DFT results

- barium strontium germanide BaSrGe3 (space group C2/c), Sn(Ge) defect (site 2 of 3), site fraction 1/18: r²SCAN unit-cell parameter a 4.919 angstrom, cell length b 28.07 angstrom, c lattice constant 4.215 angstrom, mean dopant-site bond length (CN = 3) 2.760 angstrom, lattice volume change on a per-atom basis 1.561 %
- magnesium scandium indium sulfide MgScInS4 (space group Imma), Sb(S) defect (next to 1 In, 2 Mg and 1 Sc), site fraction 1/16: r²SCAN (remark: doubtful) net spin magnetization integrated over the cell 0.319 Bohr magnetons, max. atomic spin moment ms 0.109 Bohr magnetons
- potassium plutonium chloride K2PuCl6 (space group C2/m): LDA+U total magnetic moment per atom 0.44 μ_B/atom
- Zn2CdS2Te(11-20) (space group P3m1), slab thickness = 4.1 Å: HSE electron affinity (EA) 3.11 eV
- rocksalt NpSb, Bi(Sb) defect, site fraction 1/16: GGA-PBEsol unit-cell parameter a 6.129 angstrom, mean dopant-site bond length (CN = 6) 3.098 angstrom, lattice volume change on a per-atom basis 0.509 %
- thallium iron bromide TlFeBr3 (space group Pnma): r²SCAN max. atomic spin moment ms 3.590 Bohr magnetons
- Pt4S3Se5 (space group Cm): r²SCAN+D3(BJ)-ATM formation energy from the elements -0.47 eV per atom
- Zr-Pd-Au compound Zr2Pd2Au (space group Cmcm): PET-OMat-S (machine-learned potential) formation energy from the elements -0.70 eV per atom
- ZrS2Br2, two-dimensional crystal: r²SCAN+D3(BJ)-ATM electron affinity (EA) 4.56 eV
- zirconium zinc oxide Zr4ZnO2 (space group P21/m), neutral V(Zr) defect (16-fold site), supercell of 28 atoms: r²SCAN+SOC DOS within ~0.4 eV of EF 0.444 states/eV per atom
- mercury gallium selenide HgGa2Se2 (space group C2/m): GW (G₀W₀@r²SCAN) calculated energy band gap 1.91 eV
- Al2InBAs4 (space group R3m), neutral B(As) defect (next to 3 Al and 1 In), supercell of 32 atoms: r²SCAN+rVV10 calculated E_LUMO − E_HOMO 0.000 eV